Computed values

r²SCAN+U run on rutile nickelous fluoride in P42/mnm finished: crystallographic density D_x = 4.80 g/cm3, E_hull (compound itself excluded from the hull) = -665 meV atom⁻¹; vs lab value: density 4.72 g/cm³ (pycnometry in benzene)
r²SCAN+rVV10 run on Sr2GaNbO6 (strontium gallium niobium oxide) in R-3 finished: formation energy = -3.0 eV/atom
r²SCAN+rVV10 run on HBO2 (metaboric acid) in R3 finished: magnetization M = 0.0 μB/atom
an optimally tuned hybrid (PBE-based, with a spin-orbit correction) run on NiAs-type BaO in P63/mmc finished: offset of the lowest direct gap above the band gap, calculated with the optimally tuned hybrid = 0.00 eV
r²SCAN+rVV10 run on NaSnP (sodium tin phosphide) in P63mc finished: ε(0) = 13
r²SCAN run on fluorite-type copper dialuminide finished: width of the transparency window above the lowest plasmon = 0.00 eV, width of the photon-energy interval showing hyperbolic behaviour = 0.00 eV, CIELAB chroma C*_ab = 31, L* = 65, redness (a*) = 2, yellowness (b*) = -30
a calculation of effective masses (r²SCAN on HSE06's structure, without spin-orbit coupling) run on CdGeO4Sr in I-4 finished: hole effective mass in the lightest direction = 1.82 m_e, effective hole mass m_h* along the direction of largest mass = 2.84 m_e, splitting between the top two valence bands at the VBM = 0.82 eV, minimum same-k energy spacing from the lowest conduction band to the next near the conduction band minimum in r²SCAN = 2.84 eV, minimum energy spacing between the highest and second-highest valence bands near the band edge = 0.74 eV
r²SCAN+rVV10 run on KSrPS4 in Pnma finished: pressure dependence of the mean index of refraction d⟨n⟩/dP = 38.80 10⁻³ per GPa, maximum acousto-optical figure of merit n⁶p²/(ρv³) for longitudinal sound waves = 52 10⁻¹⁵ s³/kg, maximum n⁷p²/(ρv) for Brillouin scattering = 968.8 10⁻⁹ m² s/kg